- Pd8SbSe2 (C2/m): DFT (r2SCAN) average volume per atom 16 Å³/atom
- Co(PF6)2 (P-1): r2SCAN+U+rVV10 average volume per atom 11 Å³/atom
- Nb$_{6}$Li$_{3}$O$_{11}$ (P$\bar{3}$m1, #164): DFT (r2SCAN) average volume per atom 12 Å³/atom
- Ag$_{2}$MgSr$_{5}$ (I4/mcm, #140): DFT (r2SCAN) average volume per atom 38 Å³/atom
- Sn$_{3}$La$_{9}$N$_{2}$ (P$\bar{3}$m1, #164): DFT (r2SCAN) average volume per atom 29 Å³/atom
- GaIn$_{4}$Ag$_{3}$Sr$_{2}$ (P$\bar{4}$m2, #115): DFT (r2SCAN) average volume per atom 25 Å³/atom
- Ga$_{2}$ZnCa (Cmcm, #63): DFT (r2SCAN) average volume per atom 19 Å³/atom
- V$_{4}$ZnCu$_{3}$O$_{14}$ (P1, #1): r2SCAN+U average volume per atom 13 Å³/atom
- CrHfGe (P$\bar{6}$2m, #189): DFT (r2SCAN) average volume per atom 16 Å³/atom
- SrPdIn3 (Pnma): DFT (r2SCAN) average volume per atom 25 Å³/atom
- Cs2KPu3O12 (R-3m): DFT (r2SCAN) average volume per atom 18 Å³/atom
- V$_{2}$TiSb (P4$_{2}$/mmc, #131): DFT (r2SCAN) average volume per atom 16 Å³/atom
- Ba2AmTeO6 (R-3): DFT (r2SCAN) average volume per atom 16 Å³/atom
- Pt$_{2}$Mg$_{13}$ (P$\bar{1}$, #2): DFT (r2SCAN) average volume per atom 21 Å³/atom
- CsRbPb2Bi2 (Imm2): r2SCAN+rVV10 average volume per atom 40 Å³/atom
- ScTlP$_{2}$Se$_{7}$ (C2, #5): r2SCAN+rVV10 average volume per atom 28 Å³/atom